crystal; case; functional; remark; result
gaseous Zn(SMe)2; -; PBE0-D3(BJ); -; "central-atom-to-ligand Zn-S distance 2.143 Å; intrinsic atomic orbital (IAO) charge of the central Zn atom 1.18 e; Bader charge of the central Zn atom 0.84 e"
amorphous In-Ga oxide (In:Ga = 3:1); "In atom (neighbours O at 2.04, 2.04, 2.06 and 2.20 Å; nearest metal Ga at 3.20 Å; 2.06 Å from the defect) at an O vacancy (charge +1; the missing O was bonded to 3 In and 1 Ga; nearest metals Ga at 1.9 Å, In at 2.1 Å, In at 2.4 Å, In at 2.5 Å and In at 3.7 Å)"; HSE06 on r²SCAN geometries; "a learned potential made the glass; this form is never the stable one in HSE06"; "s contribution to the local spin moment in the PAW sphere 0.018 electrons; spin-up minus spin-down p occupancy of the atom's PAW sphere 0.022 electrons; d-projected spin population within the atomic PAW sphere 0.012 electrons"
non-crystalline InGaZnO₄; O atom (bonded to 1 In, 1 Ga and 2 Zn at 1.83 to 2.32 Å), defect-free, melt-quenched sample 4; LAK on r²SCAN geometries; "such values missed their lab check; a learned potential made the glass"; ¹⁷O quadrupolar coupling constant C_Q -2.56 MHz
an isolated pair of neutral Li and Sr atoms; lowest electronic state found, classical scattering by the repulsive part of the potential, Li striking Sr at rest, by laboratory energy; scalar-relativistic r²SCAN; not checked against measurements; "cross-section for nuclear stopping at an energy of 108 eV 31.5 eV Å²; cross-section for nuclear stopping at an energy of 324 eV 45.6 eV Å²; cross-section for nuclear stopping at an energy of 1079 eV 61.7 eV Å²; cross-section for nuclear stopping at an energy of 3238 eV 66.8 eV Å²"